First-principles data

Calculations on InAlN2 (space group P3m1) with PBEsol yield a Hill-averaged shear modulus GH of 72.48 GPa, an E_VRH of 189.3 GPa, a C11 of 261.8 GPa, a C12 of 110.9 GPa and a C13 of 101.8 GPa.

Calculations on orthorhombic InN3Y2 (space group Immm) with PBE yield a Hill-averaged shear modulus GH of 92.46 GPa, an E_VRH of 231.1 GPa, a polycrystalline Poisson's ratio ν (Hill average) of 0.250, an aggregate compressional wave velocity VP of 6.556 km s⁻¹ and an aggregate shear-wave velocity VS of 3.787 km s⁻¹.

With PBE, we obtain for rhombohedral GaIn3S6 (space group R3) a Hill-averaged shear modulus GH of 22.44 GPa, an E_VRH of 61.04 GPa, a C11 of 116.9 GPa, a C12 of 68.10 GPa and a C13 of 44.83 GPa.

Calculations on RuCo2Si6 (space group Immm) with PET-OMat-S (machine-learned potential) yield a Hill-averaged shear modulus GH of 39.38 GPa and an E_VRH of 109.7 GPa.

With GFN1-xTB (tight binding), we obtain for In7AlN8 (space group Pm) a Hill-averaged shear modulus GH of 30.21 GPa, an E_VRH of 80.35 GPa, a polycrystalline Poisson's ratio ν (Hill average) of 0.330, an estimated Vickers hardness (empirical correlation) of 4.561 GPa, an aggregate compressional wave velocity VP of 4.510 km s⁻¹ and an aggregate shear-wave velocity VS of 2.272 km s⁻¹.

Calculations on tetragonal AlC2Nb (space group P4/mmm) with PET-OMat-S (machine-learned potential) yield a Hill-averaged shear modulus GH of 166.7 GPa, an E_VRH of 406.8 GPa, a C11 of 522.4 GPa, a C12 of 89.83 GPa, a C13 of 132.4 GPa and a C33 of 428.7 GPa.

Calculations on hexagonal C2PbSi (space group P6_3mc) with PET-MAD-S 1.6 (machine-learned potential) yield a Hill-averaged shear modulus GH of 89.29 GPa, an E_VRH of 219.3 GPa, a C11 of 270.4 GPa, a C12 of 83.45 GPa, a C13 of 55.01 GPa and a C33 of 281.3 GPa.

With PET-OMat-S (machine-learned potential), we obtain for Mg2AsI (space group R3m) a Hill-averaged shear modulus GH of 7.85 GPa, an E_VRH of 20.58 GPa, a C11 of 54.15 GPa, a C12 of 28.08 GPa, a C13 of 6.27 GPa and a C33 of 15.50 GPa.